Compound & Method & Remark & 200 °C forward rate constant per site at unit coverages, log10(k/s⁻¹) & 300 °C forward rate constant per site at unit coverages, log10(k/s⁻¹) & 400 °C forward rate constant per site at unit coverages, log10(k/s⁻¹) & Base-10 logarithm of the per-site reverse rate constant in s⁻¹ at 300 °C and unit coverages \\
\hline
cyclo[CCHCH(O)CHCH]* + O* → cyclo[CCCH(O)CHCH]* + OH* on Ru(101̄1) & harmonic transition-state theory on RPBE//rev-vdW-DF2 & the barrier may be too low, as DFT didn't follow the whole path & -4.9 & -1.8 & 0.5 & 6.2 \\